Simulation summary

With r2SCAN, we obtain for the (010) GeO8Y4 surface in Pnma (terminated by O over O, Y and Y2GeO4, from the bulk band edges) a valence band maximum below the vacuum level of 5.78 eV.
Calculations on the (001) BiFMoO4 surface in C2/m (terminated by Bi over O2F, from the bulk band edges) with r2SCAN yield a valence band maximum below the vacuum level of 6.98 eV.
Calculations on the (110) Ba2NbO6Tm surface in Fm-3m (terminated by 2 O over Ba2TmNbO2, from the bulk band edges) with HSE06 (remark: 4f levels left out) yield a valence band maximum below the vacuum level of 6.72 eV.
Calculations on the (21-30) K6MgO4 surface in P6_3mc (terminated by K over K (out of KMgO), K, a half layer of O, a half layer of O, 2 K, a half layer of O, MgO (out of KMgO) and K, from the bulk band edges) with HSE06 (remark: The ionisation energy lies outside the usual range, so it may be wrong) yield a valence band maximum below the vacuum level of 2.22 eV.
Calculations on the (011) surface of CuInTeS in I212121 (ending in Cu over S, from the bulk band edges) with HSE06 yield a valence band maximum below the vacuum level of 5.38 eV.
Calculations on the (101) Co2Si-type GeSr2 surface (terminated by SrGe over Sr, from the bulk band edges) with r2SCAN yield a valence band maximum below the vacuum level of 2.93 eV.
Calculations on the (101) Cu3Mn2F12·12H2O surface in P-1 (terminated by FH2O over O, from the bulk band edges) with HSE06 yield a valence band maximum below the vacuum level of 8.31 eV.
Calculations on the (110) half-Heusler NiSnTi surface (terminated by NiSnTi over NiSnTi, from the bulk band edges) with r2SCAN yield a valence band maximum below the vacuum level of 4.67 eV.
With HSE06, we obtain for the (110) AlCu2InTe4 surface in I-4 (terminated by Te over CuAl, from the bulk band edges) a valence band maximum below the vacuum level of 5.33 eV.
Calculations on the (010) GeS2Se2Sr2 surface in Ama2 (terminated by a half layer of Sr over S, from the bulk band edges) with HSE06 yield a valence band maximum below the vacuum level of 4.89 eV.
With HSE06, we obtain for the (101) surface of Sm(SeO3)Cl in Pnma (ending in O over Se, from the bulk band edges) (remark: 4f levels left out) a valence band maximum below the vacuum level of 8.49 eV.
With r2SCAN+U, we obtain for the (112) CrVO4-type FeO4P surface (terminated by O over O, O and PO, from the bulk band edges) a valence band maximum below the vacuum level of 8.17 eV.
With r2SCAN, we obtain for the (110) surface of Gd3NbO7 in Cmcm (ending in half a plane of O over 3 O, from the bulk band edges) a valence band maximum below the vacuum level of 6.80 eV.
With r2SCAN, we obtain for the (10-10) GaLa3MnS7 surface in P6_3 (terminated by a half layer of Mn over S, from the bulk band edges) a valence band maximum below the vacuum level of 4.87 eV.
With HSE06, we obtain for the (101) surface of In2GeTe in I-42d (ending in half a plane of In over Te, from the bulk band edges) a valence band maximum below the vacuum level of 4.87 eV.
Calculations on the (110) Ba2N2Zn surface in I4/mmm (terminated by Ba2N2Zn over Ba2N2Zn, from the bulk band edges) with HSE06 yield a valence band maximum below the vacuum level of 3.23 eV.